First-principles data

- Cl6InNaPb2 (space group R3, #146): r²SCAN+rVV10 electron density of states mass 7.0 m_e, effective density of conduction states at 300 K 4.7e+20 per cm³, distance to the next conduction band 0.48 eV, hole mass 3.2 m_e, hole density of states mass 3.2 m_e, effective density of valence states at 300 K 1.5e+20 per cm³
- Ta3Nb4Mn (space group P4/mmm): r²SCAN states at the Fermi level 1.17 per eV per atom
- B4ReTb (space group Pbam, #55): r²SCAN electrons per atom (filled shells, Tb 5d) 2.1, band centre from the Fermi level (filled shells, Tb 5d) -4.35 eV, electrons per atom (filled shells, Re 5d) 5.7, band centre from the Fermi level (filled shells, Re 5d) -3.71 eV, electrons per atom (filled shells, B 2p) 2.5, band centre from the Fermi level (filled shells, B 2p) -5.03 eV
- CoMn4Ta5 (space group P4/mmm, #123): r²SCAN states at Fermi level with spin-orbit coupling 0.25 per eV per atom, cohesive energy with spin-orbit coupling 5.66 eV/atom
- As2Gd2O2VZn (space group P-4m2, #115): r²SCAN states at the Fermi level per eV per atom of its element (O 2p) 0.034
- BaLaBiCuO5 (space group P4mm): r²SCAN formation energy -2.2 eV per atom
- RbPuCl6 (space group P-31c): r²SCAN+U mean Bader basin volume (Rb) 30.9 Å³, mean Bader basin volume (Pu) 16.7 Å³, mean Bader basin volume (Cl) 35.4 Å³
- HfFeCoB2 (space group I-4m2): r²SCAN mean spins with what they induce (Fe) 2.24 μB, mean spins with what they induce (Co) 0.86 μB
- Ba2RhAgIn6 (space group P-3m1): r²SCAN mean Bader charge (Ba) 1.13 e, mean Bader charge (Rh) -0.92 e, mean Bader charge (Ag) -0.38 e, mean Bader charge (In) -0.16 e
- protactinium oxytribromide (PaOBr3) (space group C2/m, #12): r²SCAN+rVV10 electrons per atom (filled shells, Br 4p) 5.1, band centre from the valence band top (filled shells, Br 4p) -1.24 eV
- Ge5La8S (space group I-4, #82): r²SCAN nearest neighbours (La–S) 3.02 Å, nearest neighbours (La–Ge) 3.04 Å
- EuHPZn (space group P63mc, #186): r²SCAN band centre from the Fermi level (filled shells, P 3p) -3.30 eV, electrons per atom (filled shells, H 1s) 1.3, band centre from the Fermi level (filled shells, H 1s) -5.36 eV